DFT results

Q: What does GGA-PBEsol give for Fe2CoMn3Ni2 [R3m] (remark: doubtful)?
A: The average volume per atom is 10.3 Å^3/atom.

Task: estimate the vdW-DF-cx result for ZnK2CdF6 [P4/mmm, #123] (external pressure of 3 GPa).
Answer: average volume per atom 14.7 Å^3/atom